DFT results

amorphous InGaZnO4 of low density (5.24 g/cm³), O atom (bonded to 1 Ga and 2 Zn; to 1 In, 1 Ga and 2 Zn without the defect; 3.18 Å from the defect) at an O vacancy (charge +2; the missing O was bonded to 2 In and 2 Zn; nearest metals In at 2.4 Å, Zn at 2.4 Å, Zn at 2.5 Å, In at 2.7 Å and Ga at 3.4 Å) by r2SCAN (remark: not checked against measurements; a learned potential made the glass; without the cell's charged background, about 0.2 eV higher per unit of positive charge; with the core hole its sign may differ) -> initial-state O 1s core-level shift (CLS) from the mean O binding energy in the defect-free film -0.03 eV, initial-state contribution to the O 1s binding energy shift, referenced to the same atom with no defect present -0.17 eV